Computed values

delta′-niobium nitride (P6₃/mmc) by GGA-PBEsol => ΔHf -1.36 eV/atom; vs experiment: NbN (phase not stated): formation enthalpy -56.2 kcal/mol, or -1.22 eV/atom (298 K)
trigonal CdAl₂SnO₆ (P3̄m1) by DFT-LDA (remark: doubtful: it includes the strain energy of another functional's geometry) => ΔHf -2.32 eV/atom
trigonal PbGe₅C₂ (P3m1) by r2SCAN+rVV10 => ΔHf 1.16 eV/atom
tetragonal Co₂Pd (I4/mcm) by GGA-PBEsol => ΔHf 0.48 eV/atom
trigonal ordered Mg₀.₁₂₅Cd₀.₈₇₅O (P3m1) by r²SCAN => ΔHf -1.36 eV/atom
orthorhombic Zr₃GeO₈ (Pmmm) by rSCAN (remark: doubtful: it includes the strain energy of another functional's geometry) => ΔHf -3.05 eV/atom
orthorhombic FePtNi₂ (Pmmm) by GGA-PBEsol => ΔHf -0.09 eV/atom
ZnTiBr6 (R-3) by PET-OMat-S (machine-learned potential) => ΔHf -1.09 eV/atom